formula  system  theory  calculated VBM–CBM gap [eV]
Al2SeS  sheet  PBE0@PBE  3.49